First-principles data

We ran HSE06 on r²SCAN geometries on an In atom (with a share of the trapped electrons; neighbours O at 2.12, 2.18 and 2.18 Å; nearest metal Zn at 2.49 Å; 4.74 Å from the defect) at interstitial H (charge -1; as a hydroxyl; nearest metals Zn at 2.4 Å, In at 2.7 Å, In at 2.8 Å, Zn at 2.9 Å and In at 2.9 Å) in underdense amorphous InGaZnO4 of density 4.75 g/cm³ (remark: such values missed their lab check, which had only other elements; a learned potential made the glass; metals trap two of the electrons, and in HSE06 such forms are almost never as stable as charge +1; includes a lasting rearrangement of the glass) and found that its indium-115 quadrupolar coupling C_Q is -447 MHz and its quadrupole asymmetry parameter η is 0.34.